tungsten-doped R3m InGaZnO4 with a dopant concentration of 3.1×10²¹ cm⁻³ (25% of the gallium sites) (Ga/Zn layer-ordered crystal, periodic neutral dopants on C_s sites, pristine r2SCAN cell, no SOC) was studied in TASK on r2SCAN geometries (remark: the same calculation in HSE06 missed its lab check; another form is close in energy, and other methods may prefer it; dopant states pin the Fermi level, so the carrier count is an estimate), where its Burstein–Moss shift ΔE_BM (undoped host, rigid bands, same electron concentration) equals 0.721 eV, its electron optical mass (pristine host, rigid-band model, same carrier concentration) equals 0.369 m₀ and its unscreened plasma energy E_p for an equal density of conduction electrons in the frozen band structure of the undoped crystal equals 1.35 eV.

A Ga atom (neighbours O at 1.81, 1.82, 1.87 and 1.87 Å; nearest metal In at 3.00 Å) in amorphous 3:1:1 indium-gallium-zinc oxide (quenched, defect-free, sample ID 3) was studied in r2SCAN ΔSCF (remark: not checked against measurements; a learned potential made the glass), where its Ga 2p XPS binding energy shift vs. the mean over Ga atoms in the defect-free film equals -0.07 eV.

SiF4 adsorbed on bare α-quartz SiO2(0001), closed by siloxane bridges (coverage 0.70 per nm², intact) was studied in RPBE-D3//r2SCAN+rVV10 (remark: not checked against measurements), where its E_ad (negative values indicate attraction to the surface) equals -0.21 eV.

Within rev-vdW-DF2, an atomic F adlayer on Mo/N-terminated β-Mo2N(001) (surface cell area 1.08 nm²) (remark: not checked against measurements; the surface itself rearranges) is found to have a mean formation energy per adsorbate at 16.7 per nm², against F2(g) of -3.30 eV.

An O atom (bonded to 4 In; 3.71 Å from the defect) at an O vacancy holding one H (charge +1; as H on metal; the missing O was bonded to 3 In and 1 Zn; nearest metals Zn at 2.0 Å, In at 2.2 Å, In at 2.2 Å, In at 2.7 Å and Zn at 3.3 Å) in amorphous indium-zinc oxide (1:1 In:Zn) was studied in DFT (r2SCAN) (remark: such values missed their lab check; a learned potential made the glass), where its ¹⁷O C_Q equals 6.19 MHz and its η (EFG) equals 0.46.

HI adsorbed on the clean α-Al2O3(0001) surface (coverage 0.73 per nm², reacted: split into I (on Al) and H (on O), 1 I-H bond opened) was studied in r2SCAN+rVV10 (remark: not checked against measurements; other products may be lower), where its reactive adsorption energy from the gas (negative if exothermic) equals -2.15 eV.

Within HISS, V_O–S complex near the a-HfO2/a-InGaZn4O7 interface (at a depth of 0.2 Å in amorphous HfO2 from interface 1) (remark: one site in one model; the defect moves or rebonds away from this site; a lower structure may be missing; not checked against measurements) is found to have a binding energy of S relative to a free S atom (positive if bound), Fermi level at the CBM of amorphous InGaZn4O7 of 2.16 eV.

GaAs (F-43m) with C on 1.56% of the As sites (3.4×10²⁰ cm⁻³) (periodic array of neutral dopants, at the undoped r2SCAN lattice, no spin-orbit coupling) was studied in TASK on r2SCAN geometries (remark: not checked against measurements), where its number of valence-band holes per acceptor equals 1.

A Br atom (bonded to 3 Ru of the surface) of reacted HBr (split into Br (on Ru) and H (on Ru)) on adsorbate-free Ru (0001) facet (adsorption density 0.99 nm⁻²) was studied in RPBE ΔSCF on r2SCAN+rVV10 geometries (remark: other products may be lower), where its Br 3d5/2 BE (vs. E_F, one-point calibration to experiment) equals 69.41 eV.

The ligand transfer F* + Hacac → acac* + HF, which hands acac to a top Ga atom (originally bonded to 5 F) on GaF3(01-12) at its fivefold site (2.01 nm² cell) was studied in r2SCAN+rVV10, where its zero-point energy contribution to the adsorption energy prior to reaction equals 0.04 eV and its zero-point energy correction to the reaction energy, from separated reactants to separated products equals -0.09 eV.

An O atom (bonded to 1 H at 0.96 Å and 3 Hf at 2.17 to 2.61 Å; 1.3 Å into the amorphous HfO2 from the interface) in a stack of a-HfO2/ML-MoS2 was studied in r2SCAN ΔSCF on HSE06+D3(BJ) geometries (remark: atoms' shifts narrowly missed their lab check; one small model of the interface), where its core-level shift (CLS) of O 1s from its mean binding energy at interior sites of the amorphous HfO2 equals 1.21 eV.

Within HSE06 on r2SCAN+rVV10 geometries, HfO2:Zr in the polar orthorhombic phase at 75% cation substitution, the dopants filling adjacent (010) cation planes in turn (zero stress, Zr24Hf8O64 supercell, lowest-energy unconstrained polarization switching path found for 32 formula units) (remark: not checked against measurements) is found to have a barrier height for polarization switching of 49.0 meV per formula unit.

Within HSE06 on r2SCAN geometries, an O atom (bonded to 3 In and 1 Ga; 3.64 Å from the defect) at interstitial H (charge -1; as H on metal; nearest metals Ga at 1.7 Å, In at 2.0 Å, In at 2.7 Å, Ga at 3.0 Å and In at 3.6 Å) in amorphous indium-gallium oxide (1:1 In:Ga) (remark: such values missed their lab check; a learned potential made the glass; usually not the lowest form at this charge) is found to have a ¹⁷O C_Q of -2.71 MHz.

Within ωB97M-V/C-PCM//B3LYP-D4, the reaction of the OH⁻ anion with Si(CH3)3–NHSiH3 (model compound for SiCN) that cleaves the Si–N linkage in water (associative attack at 1 molar etchant, with 3 more water molecules included explicitly) (remark: this method missed its lab check; the change with temperature is unreliable; ωB97M-V's Si-N barriers are far below those from measured etch rates) is found to have a lg(k/s⁻¹) per bond from Eyring theory at 80 °C and c(etchant) = 1 mol/L of -2.9.

Within ωB97M-V without VV10//ωB97X-D3(BJ), gaseous OsOF2 (name: difluorooxoosmium) (remark: not checked against measurements) is found to have a mean static electronic polarizability volume α′ of 5.90 Å3.

Within RPBE on r2SCAN geometries, shear displacement of 1/2[1-10] across the (111) slip plane in rhodium (Rh) (Fm-3m) (remark: not checked against measurements) is found to have an unstable SFE with out-of-plane relaxation only of 868 mJ/m².

Within r2SCAN+rVV10, an m-Hf0.5Zr0.5O2 (001) slab in vacuum (P21/c, 3 cation layers) (Hf planes alternating with Zr planes, no capping or adsorbates) (remark: this method missed its lab check; it may have no barrier to the lower form; only metastable) is found to have a cation interlayer relaxation Δd_1,2 vs. bulk (counted from the higher-E_vac surface) of 1.8 % and a cation interlayer relaxation Δd_2,3 vs. bulk (counted from the higher-E_vac surface) of 0.9 %.

Within PBE0-D3(BJ)/SMD//B3LYP-D4, the aqueous cleavage of the Ga-As bond of Ga(OH)2(H2O)-AsH2 (a cluster model of GaAs) by acid hydrolysis with H3O⁺ (1 further explicit water, etchant at 1 mol/L, hydrolysis) (remark: this method missed its lab check; the metal has fewer neighbors than in many solids, so may react far more easily than its film; the metal may hold too few waters; with so few waters the separated reactants lie too high, so the etchant seems too reactive; ωB97M-V's barriers on metals are below measured ones) is found to have a Gibbs free energy of activation ΔG‡ at 25 °C for the greatest climb from the reactants or any previously reached minimum of 61.7 kJ mol⁻¹ and a lg(k/s⁻¹) per bond from Eyring theory at 25 °C and c(etchant) = 1 mol/L of 2.0.

Lu3Ni8Al (P6_3/mmc) (at the r2SCAN equilibrium geometry) was studied in r2SCAN with spin–orbit coupling + Boltzmann transport with a constant mean free path (remark: the same calculation in r2SCAN missed its lab check), where its apparent carrier density 1/(e·abs(⟨R_H⟩)) at 295 K equals 1.72 ×10²² cm⁻³ and its Hall mobility per nanometre of carrier mean free path (T = 295 K) equals 1.85 cm²/Vs.

cyclo[C(CH3)(SiCl2)CHCHCHCH] adsorbed on Sc/Si-terminated ScSi(010) (axes c < a < b) was studied in rev-vdW-DF2 (remark: this method missed its lab check; some starts fell apart, so it may be short-lived), where its E_f (vs. CH4(g), SiH4(g), HCl(g), H2(g)) equals 2.47 eV.

the perovskite modification of KTaO3 (stress-free, space group Pm-3m) was studied in r2SCAN+rVV10 (remark: not checked against measurements), where its average bond length d_av of K equals 2.816 angstrom, its smallest nearest-neighbor distance around K equals 2.816 angstrom, its effective coordination number of K equals 12.0, its maximum displacement of potassium atoms from their ideal sites equals 0.00 angstrom, its average bond length d_av of Ta equals 1.991 angstrom and its smallest nearest-neighbor distance around Ta equals 1.991 angstrom.

gaseous CF2ClBr⁺ (doublet, cation of: bromochlorodifluoromethane) was studied in ωB97X-D3(BJ), where its C Hirshfeld charge equals 0.23 e, its per-atom F Hirshfeld charge equals 0.02 e, its Cl Hirshfeld charge equals 0.27 e, its Br Hirshfeld charge equals 0.47 e, its Hirshfeld ρ_s(C) equals 0.01 and its Hirshfeld ρ_s per F atom equals 0.00.

A Ga atom (with a share of the trapped electrons; neighbours O at 1.86, 1.89 and 2.14 Å; nearest metal Zn at 2.49 Å; 1.63 Å from the defect) at an O vacancy (charge 0; the missing O was bonded to 1 In, 1 Ga and 2 Zn; nearest metals Ga at 1.6 Å, Zn at 1.9 Å, Zn at 2.5 Å, In at 2.5 Å and Ga at 3.5 Å) in amorphous InGaZnO4 (cooled at 3 K/ps) was studied in HSE06 ΔSCF on r2SCAN geometries (remark: not checked against measurements; a learned potential made the glass), where its Ga 2p XPS binding energy shift vs. the mean over Ga atoms in the defect-free film equals -0.99 eV.

Within a mean-field microkinetic model on r2SCAN+rVV10//rev-vdW-DF2 (worse than guessing on published processes), thermal ALD of Ir on Ir(111) from Ir(MeCp)(chd), then NH3, then H2 (doses: 10 Pa for 2 s then 100 Pa for 10 s then 100 Pa for 10 s, with 5 s purges, chd: 1,3-cyclohexadiene) (remark: this model missed its lab check; the model has no sink for the precursor's carbon, so any that stays limits growth; no growth of Ir; that may be false, as this functional puts deposition too far uphill) is found to have a net Ir GPC at 300 °C of 0.00 atoms/nm².

An O atom (bonded to 1 H at 0.96 Å and 1 Si at 1.61 Å with an angle of 124°; 3.3 Å into the amorphous SiO2 from the interface) in a stack of SiO2-covered Si(001) (model #2) was studied in r2SCAN ΔSCF on HSE06 geometries (remark: atoms' shifts narrowly missed their lab check; one small model of the interface), where its core-level shift (CLS) of O 1s from its mean binding energy at interior sites of the amorphous SiO2 equals -0.12 eV.

gaseous Si(CH3)3(N(CH3)2) was studied in ωB97X-D3(BJ), where its molecular dipole moment equals 0.31 D.

The reaction F(g) → F(surface) on initially bare NiSi(010), in the setting Pnma, whose b is the shortest axis, after adsorbing 0.9 F per nm² (1.13 nm² cell) was studied in rev-vdW-DF2//r2SCAN+rVV10 (remark: not checked against measurements; a rebuilt layer, which a real surface needn't reach; the starting surface has a lower form), where its mean energy of reaction for building up this coverage from zero equals -5.58 eV.

Ti(CH3CH(CH2)CH3)CpCl2 adsorbed on Al-terminated Al3Ti(110) was studied in optB88-vdW//rev-vdW-DF2 (remark: the same calculation in rev-vdW-DF2 missed its lab check), where its ΔE_form (ref. Ti(s), CH4(g), HCl(g), H2(g)) equals 3.57 eV.

One impact of a neutral 25 eV Ar atom on monolayer MoS2 (incident along the normal, on a line that passes 0.98 Å from S at the top and 1.12 Å from Mo 1.6 Å below the top, slab at 0 K, depths below the host's highest atom, negative above it) was studied in r2SCAN molecular dynamics (remark: one trajectory, not a mean), where its increase in potential energy at t = 1.2 fs equals -0.02 eV, its increase in potential energy at t = 7.1 fs equals 0.09 eV, its increase in potential energy at t = 13.1 fs equals 1.02 eV, its increase in potential energy at t = 19.3 fs equals 4.88 eV, its increase in potential energy at t = 26.6 fs equals 10.95 eV and its increase in potential energy at t = 39.6 fs equals 17.08 eV.

Within harmonic transition-state theory on r2SCAN+rVV10//rev-vdW-DF2, the reaction Ni(tmeda)Cl2* → Ni(CH3N(CH3)CH2CHN(CH3)CH3)Cl2* + H* on Al/Ni-terminated NiAl(110) precovered with 12.2 Al per nm² (1.64 nm² cell, tmeda: tetramethylethylenediamine) (remark: the same calculation in rev-vdW-DF2 missed its lab check on clean surfaces' barriers; the surface itself rearranges; only an estimate, as no saddle converged; may be too fast, as any rise to the separated fragments isn't counted; may be bound too weakly, as this method favours another spin) is found to have a log10 of the reaction probability per gas-surface collision at 300 °C of 0.0.

The ligand transfer F* + SiCl4 → Cl* + SiFCl3, which hands Cl to a top Al atom (originally bonded to 5 F) on amorphous AlF3 (1.39 nm² cell) was studied in transition-state theory on RPBE//r2SCAN+rVV10 (remark: r2SCAN+rVV10 missed its lab check on barriers; a higher saddle may lie on the way; one site of one small amorphous model; the barrier may be largely the molecule's release from another site), where its log10 of the rate of passing over the activation barrier in s⁻¹ per available site, gas reactant at 1 Torr, 150 °C equals -13.9, its log10 of the rate of passing over the activation barrier in s⁻¹ per available site, gas reactant at 1 Torr, 250 °C equals -11.1 and its log10 of the rate of passing over the activation barrier in s⁻¹ per available site, gas reactant at 1 Torr, 350 °C equals -9.2.

Within r2SCAN+rVV10, polar orthorhombic (Pca21) ZrO2 ((001)-oriented layer strained biaxially by +1%, whole-crystal polarization flip in which oxygen goes through the planes of metal atoms, by way of Pbcm) (remark: this method missed its lab check; real films switch at far lower fields) is found to have an intrinsic E_c from the steepest slope of the path (forward) of 13.7 MV/cm and an intrinsic E_c from the steepest slope of the path (backward) of 13.6 MV/cm.